At the DFT-r2SCAN level, CHf3Si(130) surface in Cmcm shows a non-dissociative H2O adsorption energy with the r2SCAN functional of -1.03 eV.
At the DFT-r2SCAN level, Na3Sb3Zn(20-1) surface in C2/m shows a non-dissociative H2O adsorption energy with the r2SCAN functional of -0.62 eV.
At the DFT-r2SCAN level, GaNb6Ta(100) surface in Pm-3 shows a non-dissociative H2O adsorption energy with the r2SCAN functional of -0.93 eV.
At the DFT-r2SCAN level, Ir2NZr4(111) surface in Fd-3m shows a non-dissociative H2O adsorption energy with the r2SCAN functional of -0.96 eV.
At the DFT-r2SCAN level, CaSe4Tm2(111) surface in P2/m shows a non-dissociative H2O adsorption energy with the r2SCAN functional of -1.04 eV.
According to DFT-r2SCAN, Ga2Lu(010) surface in Cmmm has a non-dissociative H2O adsorption energy with the r2SCAN functional of -0.92 eV.
According to DFT-r2SCAN, ordered In0.5Ga0.5As(102) surface in I-42d has a non-dissociative H2O adsorption energy with the r2SCAN functional of -0.81 eV.
According to DFT-r2SCAN, Cu2Y2Zn(011) surface in Immm has a non-dissociative H2O adsorption energy with the r2SCAN functional of -0.95 eV.
According to DFT-r2SCAN, the (01-18) surface of Y3MgZn4 in R-3m has a non-dissociative H2O adsorption energy with the r2SCAN functional of -0.98 eV.
At the DFT-r2SCAN level, CHf2S MAX phase(0001) surface shows a non-dissociative H2O adsorption energy with the r2SCAN functional of -1.49 eV.
According to DFT-r2SCAN, C40 HfSn2(11-21) surface has a non-dissociative H2O adsorption energy with the r2SCAN functional of -1.05 eV.
At the DFT-r2SCAN level, the (001) surface of YSc2AsTe3 in P21/m shows a non-dissociative H2O adsorption energy with the r2SCAN functional of -0.88 eV.
According to DFT-r2SCAN, the (100) surface of Zr5N2 in C2/c has a non-dissociative H2O adsorption energy with the r2SCAN functional of -1.20 eV.
At the DFT-r2SCAN level, Ag6InLi12(0001) surface in R-3 shows a non-dissociative H2O adsorption energy with the r2SCAN functional of -0.82 eV.
According to DFT-r2SCAN, the (111) surface of ScTl3 in Pm-3m has a non-dissociative H2O adsorption energy with the r2SCAN functional of -0.84 eV.
At the DFT-r2SCAN level, the (011) surface of Y3Cu11 in Immm shows a non-dissociative H2O adsorption energy with the r2SCAN functional of -0.90 eV.
At the DFT-r2SCAN level, the (001) surface of NiTi6N4 in I4/mmm shows a non-dissociative H2O adsorption energy with the r2SCAN functional of -0.55 eV.
At the DFT-r2SCAN level, AsCu3S3Se(021) surface in Cm shows a non-dissociative H2O adsorption energy with the r2SCAN functional of -0.38 eV.
At the DFT-r2SCAN level, Pt5Si2(111) surface in C2/c shows a non-dissociative H2O adsorption energy with the r2SCAN functional of -0.56 eV.
At the DFT-r2SCAN level, B2CoFe(102) surface in Pmc2_1 shows a non-dissociative H2O adsorption energy with the r2SCAN functional of -0.63 eV.
At the DFT-r2SCAN level, BFe4Tm(0001) surface in P6/mmm shows a non-dissociative H2O adsorption energy with the r2SCAN functional of -0.80 eV.
According to DFT-r2SCAN, Ge3Mn5(0001) surface in P6_3/mcm has a non-dissociative H2O adsorption energy with the r2SCAN functional of -0.65 eV.
According to DFT-r2SCAN, Ga3Mn2(121) surface in P4/m has a non-dissociative H2O adsorption energy with the r2SCAN functional of -0.44 eV.
According to DFT-r2SCAN, chalcopyrite CuInSe2(110) surface in I-42d has a non-dissociative H2O adsorption energy with the r2SCAN functional of -0.85 eV.